DFT results

With DD-PBE0 on HSE06 geometries, we obtain for a defect pair of a vacant boron site and oxygen substituting for nitrogen in hexagonal BN (at the measured lattice, charge 0, spin 1, about C2v symmetry, nucleus: B with 3 N at 1.44 to 1.45 Å, 3.7 Å from the atom with the most spin, mean of 2 alike, the lower in isotropic coupling's size of 2 such) an isotropic ¹¹B hyperfine coupling constant of 4.56 MHz, an axial part b of the boron-11 hyperfine tensor (where A∥ = a + 2b) of 0.75 MHz, a boron-11 quadrupole coupling constant (QCC) of 3.72 MHz and a net spin within the atom's Voronoi cell of 0.007 electrons.